Computed values

ωB97M-V/SMD//B3LYP-D4 predicts that water attack on cluster-modeled HfO<sub>2</sub> (Hf(OH)<sub>3</sub>-OHf(OH)<sub>3</sub>) with Hf-O bond rupture in aqueous solution (hydrolysis in pure H₂O, 4 explicit waters in addition to the reactants) (remark: this method missed its lab check; includes the metal's uptake of water; the metal may hold too few waters; forms with a further bridge, which can be much lower, were left out) has an electronic energy ΔE of the prereaction complex referenced to the free reactants of -192.4 kJ/mol, a ΔE<sub>elec</sub>(TS, Hf–O cleavage) vs. separated reactants of -141.0 kJ/mol and an electronic energy of the post-reaction complex with respect to the separated reactants of -158.8 kJ/mol. ωB97M-V/SMD//B3LYP-D4 gives the aqueous cleavage of the Si-Ge bond of SiH2(GeH3)-GeH3 (a cluster model of SiGe) by HF with H3O⁺ (3 further explicit waters, etchant at 1 mol/L, its parts already together, associative path) (remark: this method missed its lab check) an electronic energy ΔE of the prereaction complex referenced to the free reactants of -24.2 kJ/mol, an electronic energy change from the separated reactants to the first intermediate (adduct) of 40.9 kJ/mol, an electronic energy ΔE of intermediate 2 (after bond scission, with a new group bound to the centre) referenced to the free reactants of 63.1 kJ/mol, an E<sub>rel</sub> of TS3 (2 H transfers, electronic energy, zero at isolated reactants) of 71.1 kJ/mol and an electronic energy of the post-reaction complex with respect to the separated reactants of -90.4 kJ/mol. ωB97M-V/SMD//B3LYP-D4 predicts that the aqueous cleavage of the Si-H bond of Si(SiH3)3-H (a cluster model of silicon) by OH⁻ (4 further explicit waters, etchant at 1 mol/L, associative path) (remark: this method missed its lab check) has an electronic energy ΔE of the prereaction complex referenced to the free reactants of -24.5 kJ/mol, a relative electronic energy of TS1 (Si–O bond forming, separated reactants = 0) of -12.8 kJ/mol, an electronic energy of the adduct intermediate relative to the separated reactants of -25.1 kJ/mol, an electronic energy of transition state 2, where the silicon–hydrogen bond breaks and hydrogen is transferred, relative to infinitely separated reactants of 24.1 kJ/mol and an electronic energy of the post-reaction complex with respect to the separated reactants of -81.0 kJ/mol. ωB97M-V/SMD//B3LYP-D4 gives Si-O bond breaking by F⁻ in the water-solvated Si(CH<sub>3</sub>)(OH)<sub>2</sub>-OSiH<sub>3</sub> cluster model of a low-dielectric-constant organosilicate (1 extra explicit H2O, 1 M etchant, associative mechanism) (remark: this method missed its lab check; with so few waters the separated reactants lie too high, so the etchant seems too reactive) an electronic energy ΔE of the prereaction complex referenced to the free reactants of -62.8 kJ/mol, a relative electronic energy of TS1 (Si–F bond forming, separated reactants = 0) of -36.6 kJ/mol, an electronic energy of the adduct intermediate relative to the separated reactants of -48.7 kJ/mol, an electronic energy of TS2 (Si-O bond cleavage) relative to the separated reactants of -22.9 kJ/mol and an electronic energy of the post-reaction complex with respect to the separated reactants of -46.2 kJ/mol.